Task: estimate the r²SCAN result for the (10-10) facet of VCr3Al2C2 (vanadium chromium aluminum carbide) [P3m1] (top layer Al (out of Cr2Al), then VCr (out of VCrAl) and 2 C).
Answer: work function 4.5 eV

Q: What does r²SCAN give for the (10-10) facet of ScPdGe (scandium palladium germanide) [P-62m] (top layer half a layer of Pd, then Ge)?
A: The work function is 4.2 eV.

Task: estimate the r²SCAN result for the (101) surface of CaPtSb [Pnma] (ending in Ca over CaPtSb).
Answer: work function 3.1 eV

Q: What does r²SCAN give for intermetallic UCuGa(0001) surface [P6_3/mmc] (top layer U, then CuGa)?
A: The work function is 2.8 eV.

Task: estimate the r²SCAN result for intermetallic Ti3IrPtIn3(10-10) surface [P-6] (top layer In, then Pt).
Answer: work function 4.5 eV

Task: estimate the r²SCAN result for the (100) surface of ScFe2Si2 [Pbcm] (ending in Si over Fe).
Answer: work function 5.2 eV

Task: estimate the r²SCAN result for the (0001) surface of SrV6O11 [P63/mmc] (ending in SrVO3 over V).
Answer: work function 3.1 eV

Task: estimate the r²SCAN result for intermetallic MnCoGa(101) surface [I4mm] (top layer Co, then Ga).
Answer: work function 4.0 eV

Q: What does r²SCAN give for the (130) facet of ZnTi6N4 (zinc titanium nitride) [Cmcm] (top layer half a layer of Zn, then 3 Ti)?
A: The work function is 3.5 eV.

Task: estimate the r²SCAN result for the (10-11) facet of Mg4IrPdSi2 (magnesium iridium palladium silicide) [P-6m2] (top layer MgSi, then Pd).
Answer: work function 3.8 eV

Q: What does r²SCAN give for the (10-1) facet of silver diphosphide (AgP2) [P2_1/c] (top layer P, then P and Ag)?
A: The work function is 5.4 eV.

Q: What does r²SCAN give for intermetallic SrSn(010) surface [Cmcm] (top layer Sr, then Sn)?
A: The work function is 2.0 eV.

Task: estimate the r²SCAN result for intermetallic La3PdAg2In3(0001) surface [P-62m] (top layer Ag2In3, then La3Pd).
Answer: work function 4.3 eV

Measurements on VSi2 (P6222) find a work function of 3.2 eV (298 K).
Q: What does r²SCAN give for the (10-10) surface of C40 VSi2 [P6422] (ending in 2 Si over Si)?
A: The work function is 4.4 eV.

Task: estimate the r²SCAN result for the (010) surface of GdPd2Si [Pnma] (ending in Pd over GdSi).
Answer: work function 3.9 eV

Task: estimate the r²SCAN result for cementite-type tricobalt carbide(100) surface (top layer Co, then C).
Answer: work function 4.2 eV

Task: estimate the r²SCAN result for the (100) surface of TiAu2Zn [Fm-3m] (ending in 2 Au over TiZn).
Answer: work function 4.9 eV

Task: estimate the r²SCAN result for the (0001) surface of TlYbS2 [R-3m] (ending in half a plane of Tl over S).
Answer: work function 4.7 eV

Task: estimate the r²SCAN result for the (100) surface of Mn6Ga2C [P4/mmm] (ending in Mn2Ga2 over Mn4C).
Answer: work function 4.2 eV

Task: estimate the r²SCAN result for intermetallic Gd2Au2Sn(110) surface [P4/mbm] (top layer half a layer of Sn, then Gd).
Answer: work function 3.8 eV

Task: estimate the r²SCAN result for A-site-ordered perovskite SrCu3Ru4O12(100) surface (top layer SrCu3O4, then 2 O).
Answer: work function 3.5 eV

Q: What does r²SCAN+rVV10 give for the (101) surface of RhBi3 [Pnma] (ending in Bi over Bi, Bi and Bi)?
A: The work function is 3.9 eV.

Task: estimate the r²SCAN result for tetragonal Nb4N3(101) surface (top layer NbN, then NbN and NbN).
Answer: work function 3.3 eV

Task: estimate the r²SCAN result for Cu3AsS4(111) surface [P-43m] (top layer Cu3As, then 4 S).
Answer: work function 4.3 eV